Calculations on a rhodium substitutional in diamond-cubic Ge in Fd3̄m (q = -1) with HSE06 (remark: rough, as its electronic state depends on the k-points; rough, as an atom is too loosely held to be harmonic; the force constants are rough) yield a smallest eigenvalue of the on-site force-constant matrix of Rh of 12.9 eV/Å², an on-site IFC of Rh (intermediate axis) of 13.0 eV/Å² and a Rh self-force constant along the stiffest principal axis of 18.8 eV/Å².
Calculations on Rh on In's site in bixbyite In2O3 in Ia-3 (S6-symmetric In site, neutral) with r2SCAN yield a smallest eigenvalue of the on-site force-constant matrix of Rh of 24.1 eV/Å², an on-site IFC of Rh (intermediate axis) of 29.6 eV/Å² and a Rh self-force constant along the stiffest principal axis of 29.6 eV/Å².
With HSE06, we obtain for a rhodium substitutional in diamond (C) (q = +1) (remark: from a small supercell, whose images affect the defect strongly) a direction-independent on-site spring constant k of rhodium of 45.6 eV/Å².
With r2SCAN, we obtain for Rh on C's site in 4H-SiC in P63mc (4H polytype, quasi-cubic (k) C site, charge +1) a smallest eigenvalue of the on-site force-constant matrix of Rh of 20.4 eV/Å², an on-site IFC of Rh (intermediate axis) of 20.4 eV/Å² and a Rh self-force constant along the stiffest principal axis of 25.7 eV/Å².